Simulation summary

compound & space group & system & method & remark & result \\
\hline
Cr3Co & Pmmm & - & MEAM (force field) & - & lowest optical phonon at the zone centre (negative if imaginary) 86.15 cm⁻¹ \\
Cs2AcLaS3O & Pm & - & DFT-r2SCAN & - & volume 32 Å³/atom \\
YPdAuAg & I-4m2 & - & HSE12s & - & density of states within about 0.2 eV of the Fermi level 0.428 states/eV per atom; mean Fermi velocity 5.546 10⁵ m/s \\
NaSrZnBi & F-43m & on the lattice of NaSrHgBi & DFT-r2SCAN & without LO-TO splitting & highest zone-center phonon 129 cm-1 \\